First-principles data

r2SCAN gives LaNb2Si2C (space group P4/mmm) an E_form of -0.69 eV/atom.